[DFT-r2SCAN] amorphous InGaZnO4 of low density (5.53 g/cm³), Zn atom (bonded to 4 O at 1.94 to 2.02 Å), defect-free, quenched sample 4 (remark: such values missed their lab check; a learned potential made the glass): ⁶⁷Zn quadrupolar coupling constant C_Q = 19.1 MHz, EFG tensor asymmetry = 0.89